The (10-11) surface of SmPdIn [P-62m] was studied in DFT (r2SCAN), where its surface energy per unit area equals 1.2 J/m^2.